Computed values

With HSE06 hybrid DFT, we obtain for the (11-20) surface of InAl3P2As2 in R3m (6.0 Å film) an E$_{surf}$ of 0.84 J/m².
With HSE06 hybrid DFT, we obtain for InAl2BP4 in Amm2 a theoretical band gap E$_{g}$ of 1.28 eV.
With HSE06 hybrid DFT, we obtain for Ag$_{2}$SiTe$_{3}$ in Cmc2$_{1}$, orthorhombic a volume of 30.6 Å³ per atom.
With r2SCAN+rVV10, we obtain for a gold-for-silver substitution (10-fold site) in CaAg$_{6}$Ga$_{4}$ in P$\bar{6}$m2, hexagonal (1 in 18) (remark: doubtful: it includes the strain energy of another functional's geometry) a substitution energy E$_{sub}$ of -0.57 eV.
With optB86b-vdW, we obtain for Nb$_{2}$V$_{2}$B$_{3}$ in C2/m, monoclinic an average DOS within approximately ±0.4 eV of the Fermi level of 0.474 states/eV per atom.
With vdW-DF2, we obtain for a (1 0 0)-oriented surface of Mg$_{2}$CdZnO$_{4}$ in I$\bar{4}$2m, tetragonal (7.1 Å film) (remark: doubtful: the gap is so narrow that the bands may be crossed or inverted) a theoretical minimum vertical band gap of 0.110 eV.
With PET-OMAD-S (machine-learned potential), we obtain for the (0001) surface of TiZn3 in P63/mmc (6.4 Å film) an E$_{surf}$ of 1.58 J/m².
With optB88-vdW, we obtain for BaScAs in P4/nmm, tetragonal a theoretical band gap E$_{g}$ of 0.00 eV.
Calculations on the (110) surface of Ti2MoPd in Fm-3m (6.6 Å film) with EAM (force field) yield an E$_{surf}$ of 1.52 J/m².
Calculations on a (110) film of NbCu2 (about 10 Å thick ({100} on the underlying cubic axes)) with r2SCAN meta-GGA yield an average DOS within approximately ±0.2 eV of the Fermi level of 0.697 states/eV per atom.
With DFT (PBEsol), we obtain for a neutral missing nitrogen atom (site 2 of 3) in MgTi$_{4}$N$_{5}$ in Immm, orthorhombic (50-atom cell) an average DOS within approximately ±0.4 eV of the Fermi level of 0.319 states/eV per atom.
Calculations on a (0 1 0)-oriented surface of HfAs in Cmcm, orthorhombic (9.7 Å film) with DFT (PBEsol) yield an average DOS within approximately ±0.2 eV of the Fermi level of 0.627 states/eV per atom.